Simulation summary

1. monoclinic GaInBP3 (space group #8): GGA-PBE hole mass (harmonic mean over directions) 0.346 m_e
2. trigonal intermetallic TiTaAl2 (space group #156), (0001) biaxial strain, ε = +1.2%: EAM (force field) (remark: doubtful: it relaxed to a cell whose proportions differ from the given one's by over 8%) volume 17.9 Å³/atom